DFT results

With r2SCAN, we obtain for a substitutional palladium atom in diamond-cubic Ge (space group Fd-3m) (at the measured lattice, charge 0, atom: Ge with 1 Pd at 2.41 Å and 3 Ge at 2.45 to 2.48 Å, 2.4 Å from the defect) (remark: the ground state's spin is unsure) a Bader charge of Ge (ground state) of 0.18 e and a change in the Bader charge of Ge (from the perfect crystal) of 0.18 e.